We ran DFT-PBEsol on InAl6Sb7 [R3m] and found that its formation energy from the elements is -0.11 eV atom⁻¹. We ran DFT-PBEsol on Hf2Pt2TlSb [I-42d] (remark: without LO-TO splitting) and found that its highest Γ-point phonon frequency is 192 1/cm. We ran HSEsol on antiperovskite Sr3SnO ((001) in-plane biaxial strain of -2.4%) and found that its computed energy band gap is 0.00 eV. We ran DFT-r2SCAN on Ag2PAsO6 [P-1] and found that its volume per atom is 12.0 A^3/atom.